We ran HSE06 on a (110) slab of MgHfNi2Bi2 in I-42d (t_film = 4.4 Å) and found that its electron affinity (EA) is 3.57 eV.

We ran HSE06 on a two-dimensional crystal of ordered GeSe0.5Te0.5 in Pmc21 (1 layer thick) and found that its electron affinity (EA) is 3.21 eV.

When a (11-20) slab of LiBaP in P63/mmc (t_film = 9.0 Å) is calculated with WC, the electron affinity (EA) is 2.09 eV.

We ran r2SCAN on the (100) surface of CsAuH3 in I4/mmm (6.2 Å film) and found that its electron affinity (EA) is 1.64 eV.

When the (11-20) surface of KTlI2 in R-3m (7.4 Å film) is calculated with HSEsol, the electron affinity (EA) is 2.35 eV.

We ran HSE06 on a (100) slab of Ag2SiS3 in Cmc21 (t_film = 5.7 Å) and found that its electron affinity (EA) is 3.20 eV.

We ran HISS on a F-on-Cl substitution in a sheet of ZrSe2Cl2 (dopant: F, 8.33%) and found that its electron affinity (EA) is 4.01 eV.

We ran TASK on a (11-20) slab of YInSe3 in R3c (t_film = 14.1 Å) and found that its electron affinity (EA) is 4.43 eV.

We ran mBEEF on the (010) surface of LiMgCl2Br in P21/m (11.3 Å film) and found that its electron affinity (EA) is 2.08 eV.

We ran PBEsol on a Hf-on-Zr substitution in a sheet of ZrSe2I2 (dopant: Hf, 25%) and found that its electron affinity (EA) is 4.43 eV.

We ran PBEsol on a (100) slab of ordered InP0.25As0.75 in Pmn21 (t_film = 4.3 Å) and found that its electron affinity (EA) is 3.60 eV.

When a (110) slab of pyrite-type lead dioxide in Pa-3 (t_film = 5.7 Å) is calculated with SG4, the electron affinity (EA) is 6.25 eV.

When the (100) surface of Cs2MoOBr5 in I4mm (7.5 Å film) is calculated with PBEsol, the electron affinity (EA) is 4.69 eV.

We ran PBEsol on the (010) surface of Ga3Al2NP4 in Cm (7.5 Å film) and found that its electron affinity (EA) is 4.14 eV.

We ran r2SCAN on a (100) slab of ordered CdS0.8Se0.2 in I-4 (t_film = 9.3 Å) and found that its electron affinity (EA) is 4.61 eV.

We ran r2SCAN on a (001) slab of Cd2CuP2O8 in P-1 (t_film = 13.0 Å) and found that its electron affinity (EA) is 4.92 eV.

When a (010) slab of Rb4NiO4 in C2/m (t_film = 6.3 Å) is calculated with r²SCAN+rVV10, the electron affinity (EA) is 0.69 eV.

When the (100) surface of Zn2GaPN4 in I-4 (4.5 Å film) is calculated with vdW-DF2, the electron affinity (EA) is 5.35 eV.

When a (110) slab of CuIrS2 in P21/m (t_film = 12.2 Å) is calculated with HSE12, the electron affinity (EA) is 4.04 eV.

We ran HSE06+D3(BJ) on a two-dimensional crystal of thorium nitride iodide (ThNI) in P4/nmm (2-layer) and found that its electron affinity (EA) is 2.76 eV.

We ran LDA on a (11-20) slab of InSiO3 in P-31m (t_film = 7.1 Å) and found that its electron affinity (EA) is 5.06 eV.

When a (110) slab of Tl2RuCl2Br4 in C2/m (t_film = 22.6 Å) is calculated with HSE06 (remark: doubtful: this k-mesh is coarse for a metal), the electron affinity (EA) is 5.58 eV.

We ran r2SCAN on Zn substituting for Cu in a sheet of CuC4N2H4Cl2 (1 in 4) and found that its electron affinity (EA) is 4.72 eV.

When the (010) surface of BiAlTe3 in P21/m (12.4 Å film) is calculated with MS0, the electron affinity (EA) is 4.11 eV.